Simulation summary

| compound | case | functional | remark | R_line/R_Cu (2 nm liner) in a 10 nm wide trench | R_line/R_Cu (2 nm liner) in a 20 nm wide trench | R_line/R_Cu (2 nm liner) in a 50 nm wide trench |
|---|---|---|---|---|---|---|
| polycrystalline bcc Mo interconnect line with a 0.5 nm nonconducting liner | depth-to-width ratio 2, at 295 K, specularity p = 0, grain length equal to conductor width | r2SCAN + a Boltzmann-Landauer line model | not checked against measurements; some of the line model's inputs missed their lab checks; the comparison may favor copper; the grain boundaries' resistance may not be converged | 1.09 | 1.80 | 2.45 |
| polycrystalline gold (fcc) interconnect line with a 0.5 nm insulating liner | depth-to-width ratio 2, at 295 K, specularity p = 0, grain length equal to conductor width | r2SCAN + a Boltzmann-Landauer line model | not checked against measurements; some of the line model's inputs missed their lab checks; the comparison may favor copper; the functionals differ widely on the bulk resistivity; the grain boundaries' resistance may not be converged; the grain boundaries' resistance may depend on the cell | 0.639 | 1.04 | 1.36 |
| a polycrystalline C11b MoSi2 interconnect line with no liner | trench twice as deep as wide, 295 K, diffuse walls, grains as long as the conductor is wide | r2SCAN + a Boltzmann-Landauer line model | not checked against measurements; some of the line model's inputs missed their lab checks; the comparison may favor copper; the grain boundaries' resistance may depend on the cell; the grain boundaries' resistance may not be converged | 17.0 | 25.7 | 25.4 |
| polycrystalline fcc Rh interconnect line with no liner | depth-to-width ratio 2, at 295 K, specularity p = 0, grain length equal to conductor width | r2SCAN + a Boltzmann-Landauer line model | not checked against measurements; some of the line model's inputs missed their lab checks; the comparison may favor copper; the functionals differ widely on the bulk resistivity | 0.507 | 1.03 | 1.70 |